{"compound": "Ga2PdRhLa", "space_group": "P4/nmm, tetragonal", "method": "DFT (r2SCAN)", "electron occupation of the 4d subshell per palladium atom": 9.2, "mean energy of the filled palladium 4d states measured from the Fermi level [eV]": -3.55, "electron occupation of the 4s subshell per gallium atom": 1.2, "mean energy of the filled gallium 4s states measured from the Fermi level [eV]": -6.69, "electron occupation of the 4p subshell per gallium atom": 2.0, "mean energy of the filled gallium 4p states measured from the Fermi level [eV]": -2.81}
{"compound": "Ti2MgCaO6", "space_group": "R3, rhombohedral", "method": "DFT (r2SCAN)", "electron occupation of the 3d subshell per titanium atom": 2.0, "barycentre of the filled part of the Ti 3d band referenced to the valence band edge E_v [eV]": -2.63, "electron occupation of the 2p subshell per oxygen atom": 5.1, "barycentre of the filled part of the O 2p band referenced to the valence band edge E_v [eV]": -1.81}
{"compound": "HfAs2", "space_group": "Pnma, orthorhombic", "method": "DFT (r2SCAN)", "electron occupation of the 5d subshell per hafnium atom": 3.0, "mean energy of the filled hafnium 5d states measured from the Fermi level [eV]": -3.71, "electron occupation of the 4s subshell per arsenic atom": 1.6, "mean energy of the filled arsenic 4s states measured from the Fermi level [eV]": -11.52, "electron occupation of the 4p subshell per arsenic atom": 3.5, "mean energy of the filled arsenic 4p states measured from the Fermi level [eV]": -3.94}
{"compound": "Au5PtBa6", "space_group": "Cmmm, orthorhombic", "method": "DFT (r2SCAN)", "electron occupation of the 5p subshell per barium atom": 6.0, "mean energy of the filled barium 5p states measured from the Fermi level [eV]": -14.29, "electron occupation of the 5d subshell per platinum atom": 9.5, "mean energy of the filled platinum 5d states measured from the Fermi level [eV]": -2.59, "electron occupation of the 5d subshell per gold atom": 9.8, "mean energy of the filled gold 5d states measured from the Fermi level [eV]": -4.64}